Computed values

PBEsol gives WC-type NbN in P-6m2 a density of states within about 0.4 eV of the Fermi level of 0.130 states/eV per atom.

LDA predicts that a (10-10) film of TaNbN2 (about 10 Å thick, with P for the outermost N) has a work function of 5.2 eV.

GW (G0W0@PBE) predicts that B6P4SbAs in C222, orthorhombic has a calculated band gap of 1.4 eV.

HSE06@PBE gives InGaAlAs3 in P3m1, trigonal a calculated smallest direct gap of 0.899 eV.